[r2SCAN meta-GGA] C diffusion along the bcc Mo Σ3[1-10](112) STGB (remark: this method missed its lab check): excess energy of C on a substitutional site over the most favorable C configuration there = 2.25 eV, energy of C in the interstitial position above its ground-state configuration there = 0.00 eV
[r2SCAN+rVV10] Pbca ZrO2 with 12.5% Mo on the cation sublattice and 6.25% of the cation sites left vacant for charge compensation, stress-free, Zr26Mo4O64 SQS supercell, one configuration: ECN(Mo) = 5.3, mean bond distance of Mo to its bonded neighbours = 1.921 Å, ECN(Zr) = 6.7, mean bond distance of Zr to its bonded neighbours = 2.139 Å, ECN(O) = 3.1, mean bond distance of O to its bonded neighbours = 2.096 Å
[r2SCAN+rVV10] a-InGaZnO4 with 6.9 surface OH sites per nm², band of the O-H stretch of hydrogen-bonded OH bonded to In and Zn (one mode per cell), 1.2 nm² surface cell (remark: such values missed their lab check in r2SCAN+rVV10; one small patch, and a learned potential made the glass; rough for a hydrogen-bonded group): 0→1 transition wavenumber (Morse oscillator estimate) = 3484 cm^-1
[scalar-relativistic r2SCAN] pair of neutral P and Cu atoms in vacuum, most stable electronic state found within the spin-unrestricted approach: net number of unpaired spins at a separation of 1.4 Å = 2, net number of unpaired spins at a separation of 1.5 Å = 2, net number of unpaired spins at a separation of 1.6 Å = 2, net number of unpaired spins at a separation of 1.8 Å = 2, net number of unpaired spins at a separation of 2 Å = 2
[r2SCAN+rVV10] a-GeS2, one He atom, at the saddle point of the hop through one cell's limiting aperture, centered 2.38 Å from the closest atom of the undeformed glass, nearest contact He–S 2.63 Å (remark: a learned potential made the glass; a lower path may be missing): helium partial charge from Bader analysis = -0.03 e, displacement of the most displaced atom of the amorphous host = 0.36 Å, glass deformation energy E_def = 0.08 eV
[HSE06-D3(BJ)//r2SCAN+rVV10] amorphous Si3N4 film surface with NH2 and NH site densities of 4.3 and 4.3 nm⁻², respectively, reaction [C2H3O2]* + Ru(chd)(CO)3 → [C2H3O2]Ru(chd)(CO)2* + CO (Ru(chd)(CO)3 = tricarbonyl(1,3-cyclohexadiene)ruthenium) at a full inhibitor layer of acetic acid (bound by AcOH + NH2* → C2H3O2* + NH3; 4.3 per nm²), less one molecule per cell,, surface cell area 1.16 nm² (remark: not checked against measurements; its edge-sharing tetrahedra may be unusually reactive; one patch of a glass that a learned potential made; the separated products may be too high; the slab has a lower form): ΔE, separated reactants → separated products = 0.87 eV
[scalar-relativistic r2SCAN] pair of neutral Si and S atoms in vacuum, most stable electronic state found within the spin-unrestricted approach: S² expectation value at an internuclear distance of 0.4 Å = 2.01, S² expectation value at an internuclear distance of 0.45 Å = 2.00, S² expectation value at an internuclear distance of 0.5 Å = 2.00, S² expectation value at an internuclear distance of 0.6 Å = 0.00, S² expectation value at an internuclear distance of 0.7 Å = 0.00, S² expectation value at an internuclear distance of 0.8 Å = 0.00
[scalar-relativistic r2SCAN] pair of neutral S and Kr atoms in vacuum, most stable electronic state found within the spin-unrestricted approach: net number of unpaired spins at a separation of 3 Å = 2, net number of unpaired spins at a separation of 3.25 Å = 2
[r2SCAN ΔSCF on r2SCAN+rVV10 geometries] Ru(0001), with a full layer of H in fcc hollows, O atom (in C2H2F3O2; bonded to H and C) of reacted CF3COOH (turned into C2H2F3O2 (with H from the slab, on Ru)), coverage 0.99 per nm² (remark: its lab check passed, but had no case like this; other products may be lower): EB(O 1s) (EF = 0, calibrated to one experimental line) = 533.08 eV
[r2SCAN meta-GGA] amorphous In-Ga oxide (In:Ga = 1:1), O atom (bonded to 2 In and 2 Ga; 2.69 Å from the defect) at an O vacancy (charge 0; the missing O was bonded to 1 In and 3 Ga; nearest metals In at 1.5 Å, Ga at 1.6 Å, Ga at 2.7 Å, Ga at 2.7 Å and Ga at 3.1 Å) (remark: such values missed their lab check; a learned potential made the glass; includes a lasting rearrangement of the glass): oxygen-17 quadrupolar coupling C_Q = -3.06 MHz, asymmetry parameter of the nuclear quadrupole interaction = 0.52
[r2SCAN+rVV10 on r2SCAN geometries] Si0.5Ge0.5(100)-(2×1), with one Cl on each dimer atom, recoil ejection of Cl from the surface, kick along the outward normal to the Cl atom, which has 1 Cl-Ge bond to the surface and is outermost, 1.22 nm² cell at 0 K (remark: not checked against measurements): rigid dissociation energy for loss of neutral Cl (no atoms relaxed) = 3.67 eV
[HSE06 ΔSCF on r2SCAN+rVV10 geometries] surface of dried amorphous SiO2, with exposed Si atoms under strain and 1.4 free OH per square nanometre, surface Si atom (bonded to 3 O, and to N of the adsorbate; 1.4 Å below the adsorbate-free surface's top heavy atom) beside reacted Mo(NMe2)4 (split into C6H18MoN3 (on O) and C2H6N (on Si)), areal coverage of 0.69 per square nanometer (remark: its lab check passed, but had no case like this; one small patch, and a learned potential made the glass; the surface is metastable, as it has a lower form; other products may be lower; less sure, as electrons probably drifted into a level that the hole pulls down): Si 2p3/2 core-level binding energy (CLBE, from the surface's pre-adsorption vacuum level, aligned to one measured peak) = 108.28 eV, Si 2p3/2 BE shift from the substrate signal = -0.57 eV
[r2SCAN+rVV10 + harmonic transition-state theory on rescaled rev-vdW-DF2 geometries and vibrations] outward diffusion of N at the Ir(111) surface, 1.7 N atoms/nm², from its most stable site up to 2.15 Å deep to that on the surface: decadic logarithm of the 200 °C rate coefficient in s⁻¹ = 11.8, decadic logarithm of the 300 °C rate coefficient in s⁻¹ = 12.1, decadic logarithm of the 400 °C rate coefficient in s⁻¹ = 12.2
[r2SCAN+rVV10] a-TiO2 slab with 4.1 surface OH per nm², reaction O-H* + TiCl4 → O-TiCl3* + HCl, surface cell area 1.46 nm² (remark: this method missed its lab check on barriers; a higher saddle may lie on the way; one patch of a glass that a learned potential made; the adsorbed molecule has a nearly broken bond): activation energy from the adsorbed state = 0.48 eV
[rev-vdW-DF2] splitting of chemisorbed SiCl3OH into adsorbed SiCl2OH and a chlorine adatom on Si-terminated WSi2(112) with the tetragonal structure (remark: not checked against measurements): reaction energy with each species adsorbed separately = -1.33 eV
[r2SCAN + Landauer transport] the C11b MoSi2(110) / about 10 Å of melt-quenched TaN / C11b MoSi2(110) junction, the lowest in energy of 3 small samples, listed from the bottom up, close-packed rows parallel (remark: this method missed its lab check on sharp joins of pure metals; a learned potential made the glass; sensitive to the cell, as the crystal has few channels): specific resistance = 16.1 fΩ m², ⟨R⟩, average electron reflection probability = 64.8 %, ballistic Landauer conductance per unit area = 0.04021 ×10¹⁵ S/m²
[RPBE + defect scattering theory] CoSi2 (space group Fm-3m), interstitial Ag (remark: not checked against measurements): residual resistivity increase per at.% of defects, dilute limit = 9.07 μΩ cm per at.%
[B2GP-PLYP-D3(BJ)//ωB97X-D3(BJ)] the gas-phase ion-pair formation e⁻ + CHF2CF2CH2F → CHF2CF2CHF⁺ + H⁻ + e⁻, parent molecule: 1,1,2,2,3-pentafluoropropane (remark: not checked against measurements): thermochemical reaction threshold ΔE(0 K) = 12.96 eV
[PBEsol ΔSCF on r2SCAN+rVV10 geometries] hydroxyl-covered (0001) face of alpha-Al2O3 bearing 15.3 bridged OH groups per square nanometre, Cl atom (in AlCl; bonded to Al) of the adsorbed product of the step O-H* + O-AlMeCl* → (O)2AlCl* + CH4 (earlier: AlMe2Cl monomer binds at O-H and loses Me as CH4), areal coverage of 0.73 per square nanometer (remark: its lab check passed, but had no case like this; the product may have lower forms): Cl 2p3/2 core-level binding energy (CLBE, from the surface's pre-adsorption vacuum level, aligned to one measured peak) = 203.23 eV
[r2SCAN meta-GGA] zincblende zinc(II) selenide, O(i) center: nearest-neighbour distance dNN of O (neighbour: Se), charge 0 = 1.80 Å
[r2SCAN meta-GGA] amorphous Ga2O3, Ga atom (neighbours O at 1.87, 1.89, 1.91, 1.95 and 1.96 Å; nearest metal Ga at 2.89 Å; 2.53 Å from the defect) at interstitial H (charge 0; as unbonded H; nearest metals Ga at 2.4 Å, Ga at 2.4 Å, Ga at 2.5 Å, Ga at 2.7 Å and Ga at 3.0 Å) (remark: a learned potential made the glass; this form is never the stable one in HSE06): atomic s spin population ρs in the PAW sphere = -0.002 electrons, p contribution to the atom's net spin in its projector augmented-wave (PAW) sphere = -0.003 electrons, d contribution to the atomic spin moment inside the PAW sphere = 0.001 electrons
[PBE0-D3(BJ)//ωB97X-D3(BJ)] gas-phase dissociative ionization e⁻ + BCl3(py) → BCl3⁺ + pyridine + 2 e⁻, py: pyridine (remark: not checked against measurements): thermochemical reaction threshold ΔE(0 K) = 12.40 eV
[r2SCAN on HSE06 geometries] cubic indium sesquioxide, N(O) center, charge +3, spin 1, about C1 symmetry, nucleus: In with 5 O at 2.09 to 2.19 Å, 3.43 Å from the atom with the most spin: CQ(¹¹⁵In) = 292 MHz, integrated spin magnetization in the atom's Voronoi volume = 0.006 electrons
[LDA on PBEsol geometries] Al2Sc (space group Fd-3m), site-exchange disorder, LRO parameter 0.76, ordered = 1, random = 0: electronic density of states at the Fermi energy, N(EF) = 0.65 states/(eV atom), energy per atom relative to the perfect crystal = 0.132 eV atom⁻¹